Compound & Symmetry & Case & observed & Method & Remark & Result \\
\hline
NbWSe4 & C2/m & +1% biaxial strain in the (100) plane & - & GFN1-xTB (tight binding) & - & density of states within about 0.4 eV of the Fermi energy 0.645 states/eV per atom \\
Sn3C2Ge & P3m1 & - & - & PET-OMat-S (machine-learned potential) & - & C44 35.09 GPa; Poisson's ratio from the Hill-averaged bulk and shear moduli 0.299; Vickers hardness H$_{V}$ from an empirical formula 5.192 GPa; longitudinal sound velocity v$_{l}$ (polycrystalline) 4.410 km/s; polycrystalline transverse sound velocity 2.360 km/s; Θ$_{D}$ (elastic) 287.7 K \\
ZnSiO$_{3}$ & Imm2 & initial symmetry: Cm (No. 8) & ZnSiO3 (phase not stated): formation enthalpy -1260 kJ/mol (298 K) & DFT (PBEsol) & - & formation enthalpy -2.2 eV per atom \\
ordered Ta$_{0.5}$Nb$_{0.5}$C & R$\bar{3}$m & - & - & RPBE & - & density of states within about 0.2 eV of the Fermi energy 0.349 states/eV per atom; average v$_{F}$ 7.313 10⁵ m/s \\
Ca$_{2}$NI & R$\bar{3}$m & - & - & HSE06@PBE & - & calculated bandgap energy 3.5 eV \\
Cu2CdSnTe4 & I-42m & +1.2% biaxial strain in the (001) plane & - & PET-OMAD-S (machine-learned potential) & - & cell volume per atom 30 Å3/atom \\
Mg$_{2}$Cd$_{3}$ZnTe$_{6}$ (magnesium cadmium zinc telluride) & C222 & +1% uniaxial strain parallel to [100] & - & revPBE & - & calculated minimum direct band gap 1.364 eV \\
HgPb$_{2}$Sn intermetallic & Cm & at 6 gigapascals & - & DFT (PBEsol) & - & cell volume per atom 25 Å3/atom \\
ordered Na$_{0.5}$Li$_{0.5}$MoO$_{2}$ & C2/m & - & - & DFT (PBEsol) & - & formation enthalpy -1.9 eV per atom \\
TiTaCN & P3m1 & - & - & DFT (PBE) & - & formation enthalpy -0.8 eV per atom \\
Ta$_{2}$NbW$_{2}$C$_{5}$ (tantalum niobium tungsten carbide) & R$\bar{3}$m & - & - & DFT (PBEsol) & doubtful & density of states within about 0.2 eV of the Fermi energy 0.324 states/eV per atom \\
Nowotny–Juza LiZnP & - & +1% biaxial strain parallel to (001) & - & DFT (PBEsol) & doubtful: the result may have an error that comes from the set-up or the analysis & m$_{e}$* 0.32 mₑ \\